Calculated properties

GeO$_2$ in the laumontite (LAU) framework at 1 bar and 194 K, 10% Kr/Ar feed | VASP (PBE-TS) | separation selectivity 21.7